Computed values

vdW-DF-C09 predicts that HfS₂ (hafnium(IV) sulfide) (R3̄m, rhombohedral) (+0.5% strain applied along the [0001] axis) has an E_strain of 0.072 meV per atom and a stress along the uniaxial loading direction (positive for tension) of 0.197 GPa. r2SCAN+rVV10 predicts that Mn₄TiSc (F4̄3m, cubic) (remark: doubtful) has a magnetic moment of 1.70 μB per atom. hybrid DFT (HSE06) gives SnGeSi4 (P3m1) a computed bandgap of 0.72 eV. DFT-LDA predicts that Mg₂BaP₂ (Fddd, orthorhombic) has a cell volume per atom of 24.2 A^3/atom. DFT (PBEsol) gives SrLi₄As₂ (R3̄m, rhombohedral) a hole conductivity effective mass (directional harmonic mean) of 0.340 mₑ, a G_Hill of 33.92 GPa, a polycrystalline Young's modulus (Hill) of 79.06 GPa, an elastic modulus C11 of 96.94 GPa and an elastic modulus C12 of 16.57 GPa. PET-OMat-S (machine-learned potential) gives CuPtTe₄ (P2/m, monoclinic) a cell volume per atom of 25.1 A^3/atom. hybrid DFT (HSE06) gives Al₄Ga₃As₇ (I4̄m2, tetragonal) a computed Eg^dir of 2.006 eV and a hole conductivity effective mass (directional harmonic mean) of 0.207 mₑ. PBEsol+DMFT gives La2RhNiB2N2 (P-4m2) a largest paramagnetic-state d-shell local moment at long times of 0.006 μB, a largest instantaneous d-shell moment m_inst of 1.223 μB and a QP mass enhancement of 1.068. GAM gives MgK2ZnF6 (Fm-3m) (remark: doubtful) a hole conductivity effective mass (directional harmonic mean) of 2.856 mₑ. DFT (PBEsol) predicts that Mn₃CuN (manganese copper nitride) (P4̄m2, tetragonal) (fixed Mn₃GaN cell) has a mean NN distance of 2.011 Å and a ⟨d⟩ from the Cu site to its 12 NNs of 2.644 Å. rVV10 predicts that TaRbOIBr₃ (P1, triclinic) has a formation energy from the elements of -1.77 eV atom⁻¹. PET-OMat-S (machine-learned potential) predicts that Zn₂HgCaTe₄ (I4̄, tetragonal) has an elastic modulus C44 of 14.54 GPa, a ν_VRH of 0.354, a longitudinal wave speed cL in a polycrystal of 3.050 km/s, a polycrystalline shear wave velocity of 1.448 km/s and a Debye temperature ΘD from the average sound velocity of 148.5 K.